DFT results

| Compound | Symmetry | System | Theory | Remark | Result |
|---|---|---|---|---|---|
| monoclinic LiSr₂LaSe₄ | P2/m, monoclinic | - | DFT (LDA) | - | enthalpy of formation -1.88 eV atom⁻¹ |
| orthorhombic NiCuAl | Cmcm, orthorhombic | under biaxial strain of -2.4% in the (010) plane | DFT-r2SCAN | - | lattice parameter a 2.993 Å; length of lattice vector b 12.06 Å; length of lattice vector c 3.767 Å; density ρ 7.292 g/cc; ⟨d_NN⟩ 2.409 Å; shortest Ni nearest-neighbour distance 2.409 Å |
| Y2MnRu3Si4 | C222 | - | HISS | - | net spin moment 0.32 μ_B/atom |
| orthorhombic Ga₃AlSb₄ | Amm2, orthorhombic | -1.2% strain applied along the [001] axis | HSEsol | - | calculated band gap 0.97 eV |
| HfCoP | P-62m | on the lattice of NbCoP | DFT-PBEsol | - | DOS within ~0.2 eV of E_F 0.579 states/eV per atom |
| tetragonal TiWCu₂Ge₄ | P4mm, tetragonal | - | optB88-vdW | doubtful: it includes the strain energy of another functional's geometry | enthalpy of formation 0.03 eV atom⁻¹ |
| VMoN | P31m | - | DFT-PBEsol | - | enthalpy of formation -0.78 eV atom⁻¹ |
| monoclinic KLiCdO₂ | C2/m, monoclinic | - | DFT-r2SCAN | - | average electron effective mass 0.40 m_e |
| orthorhombic Hf₂TaSn | Cmcm, orthorhombic | - | r²SCAN+SOC | - | DOS within ~0.2 eV of E_F 0.703 states/eV per atom |
| tetragonal GdCo₂Ge₂ | I4/mmm, tetragonal | - | DFT-PBEsol | not the ground state | net spin moment 1.42 μ_B/atom |
| rhombohedral BaMgF₂ | R3̄m, rhombohedral | - | SOGGA | - | compression modulus 45 GPa |
| rhombohedral In₃GaAsBi₃ | R3m, rhombohedral | using the In₃GaAsSb₃ cell parameters | DFT-r2SCAN | - | ⟨d_NN⟩ 2.696 Å; Bi-site bond length averaged over the 4 nearest neighbours 2.782 Å |
| monoclinic IrPtRh₂ | P2/m, monoclinic | - | optB88-vdW | - | DOS within ~0.4 eV of E_F 1.477 states/eV per atom; alloy formation enthalpy from the R3̄m parent compounds IrRh and PtRh 27.72 meV per atom |
| rhombohedral Ag₃AuTeSe | R3, rhombohedral | under biaxial strain of +1.6% in the (0001) plane | revTPSS | - | calculated direct band gap 0.809 eV |
| Rb2NaGaI4 | P2/m | - | DFT-PBEsol | doubtful | hole effective mass m_h* harmonically averaged over directions 1.292 m_e |
| orthorhombic LaPtC₂ | Amm2, orthorhombic | - | DFT-PBEsol | - | compression modulus 150 GPa |